crystal  space group  case  method  remark  result  observed
TaTiSi2  R-3m, #166  (0001) plane strained biaxially by -3%  PET-OMat-S (machine-learned potential)  -  V/N 16.5 Å³/atom  -
ScGa2Al2N5  R3m  -  PBEsol  -  crystal density 4.428 g/cm³; nearest-neighbor distance averaged over all atoms 1.933 Å; cell parameter a 3.189 Å; lattice parameter c 39.40 Å; mean distance between the gallium site and the 4 closest atoms 1.955 Å  -
CaFCl  P63/mmc, #194  (11-20) plane strained biaxially by +1%  LDA  -  calculated bandgap 5.19 eV  -
Mn2PBr  R-3m  -  PBE  -  crystal density 4.867 g/cm³; nearest-neighbor distance averaged over all atoms 2.547 Å; cell parameter a 3.749 Å; lattice parameter c 18.56 Å; mean distance between the bromine site and the 6 closest atoms 2.984 Å  -
ZrTi3O8  C222  -  PBE  doubtful  harmonic average of the effective mass of holes over crystal directions 2.420 m0  -
Hf4AlSiC2  Pm, #6  pressurized to 20 GPa  LDA  -  density of states within about 0.2 eV of the Fermi energy 0.258 states/eV per atom  -
ZrCrN2  P-6m2  -  PBE  not the ground state  V/N 12.8 Å³/atom  -
YNi2Al3  P6/mmm, #191  (11-20) plane strained biaxially by -1.5%  PBEsol  -  energy relative to the unstrained structure 5.708 meV/atom; mean biaxial stress (tension positive) -3.918 GPa  -
mercuric selenide  P3221, #154  -  GW (G0W0 from PBE)  -  calculated bandgap 1.86 eV  HgSe (F-43m): band gap = 0.0 eV (zero-gap material)
Li5Fe2Ni3O10  P-1, #2  -  PBE+U  -  net spin moment 0.65 μ_B/atom  -
ZrSi2O6  C222, #21  uniaxially strained by -2% along [100]  PBE  doubtful  harmonic average of the effective mass of holes over crystal directions 2.027 m0  -
cubic perovskite rubidium manganese trifluoride  -  (001) plane strained biaxially by -3%  PET-OMat-S+D3(BJ) (machine-learned potential)  -  energy relative to the unstrained structure 11.94 meV/atom; mean biaxial stress (tension positive) -4.334 GPa  -
ZrSi2GeO8  P-1  at 12 GPa  r²SCAN  -  effective mass of electrons 0.78 m0  -
InGaAl5As7  Cm  +2% uniaxial strain along [010], other dimensions held  PET-OMat-S (machine-learned potential)  -  energy relative to the unstrained structure 3.390 meV/atom; uniaxial stress σ (positive in tension) 2.229 GPa  -
aluminum arsenide  -  uniaxially strained by +1.5% along [111]  HSE06@PBE  -  calculated direct gap Eg,dir 2.628 eV  unstrained AlAs (cubic, F-43m): smallest direct gap = 2.95 eV
Cd3ZnTe4  Pm, #6  -  r²SCAN  -  V/N 33.5 Å³/atom  -
Sn3SiO8  Immm  -  HSEsol  -  calculated bandgap 2.87 eV  -
Zr4WC5  R-3m  -  PBE  -  density of states within about 0.2 eV of the Fermi energy 0.235 states/eV per atom  -
Ge3Si3N8  Cc  +3% biaxial strain in the (010) plane  PBE  -  calculated bandgap 2.77 eV  -
SrSn2O3  P4/nmm, #129  -  LDA  -  density of states within about 0.4 eV of the Fermi energy 0.248 states/eV per atom  -
Nb4CN3  P-6m2, #187  -  PBEsol  -  crystal density 8.203 g/cm³; nearest-neighbor distance averaged over all atoms 2.216 Å  -
Mg3V2As3  R32  -  PBEsol  -  E_f -0.07 eV/atom  -
MnFe4Co5  P2/m, #10  -  PBEsol  doubtful  E_f 0.05 eV/atom  -
Pb2BiVO6  P4/mmm, #123  -  TPSS  not the ground state  density of states within about 0.2 eV of the Fermi energy 0.072 states/eV per atom; spin polarization around the Fermi energy 30.52 %; largest local magnetic moment (spin contribution) 0.947 μB  -